1. cubic Cs3SbO4 (space group I-43m, #217): r2SCAN density 4.70 g/cm³, energy above the convex hull of competing phases 104 meV/atom, crystal binding energy relative to isolated atoms 3.60 eV/atom